Calculated properties

- hexagonal La2GaSn2Ge (space group No. 187): PET-OMat-S (machine-learned potential) elastic constant C44 29.67 GPa, Poisson's ratio (Hill average) 0.402
- pyrite-type magnesium ditelluride (space group No. 205): PBEsol bulk modulus 43 GPa
- orthorhombic LaYMn2Os2P4 (space group No. 21): PBEsol bulk modulus 149 GPa
- ZrTiPd2Cu2Al2 (space group P-4m2): SCAN density of states within about 0.2 eV of the Fermi level 0.429 states/eV per atom
- monoclinic aluminum sulfide (space group No. 12): rVV10 lowest optical phonon at the zone centre (negative if imaginary) 66.36 cm⁻¹
- rhombohedral HgIn2Se2 (space group No. 166): PET-OMAD-S (machine-learned potential) (remark: doubtful: it relaxed to a cell whose proportions differ from the given one's by over 8%) formation energy -0.3 eV/atom
- Ga2Al5As2Sb5 (space group R3m), -1.2% uniaxial strain along [0001]: r2SCAN (remark: without LO-TO splitting) highest zone-center phonon 366 cm-1
- Ag2PbGeCl6 (space group R3): PBEsol lowest optical phonon at the zone centre (negative if imaginary) 29.51 cm⁻¹, mean electronic relative permittivity 4.776, long-wavelength refractive index (mean over directions) 2.185
- orthorhombic Au3Ag4 (space group No. 71), +3.6% [010] uniaxial strain: LDA density of states within about 0.2 eV of the Fermi level 0.251 states/eV per atom
- monoclinic GaScIn2N4 (space group No. 8), +1% (100) biaxial strain: HSE06 volume 12 Å³/atom
- hexagonal FeNiP (space group No. 189): r2SCAN lowest optical phonon at the zone centre (negative if imaginary) 121.0 cm⁻¹
- orthorhombic Zr2AuAg (space group No. 25): PET-OMat-S (machine-learned potential) formation energy -0.3 eV/atom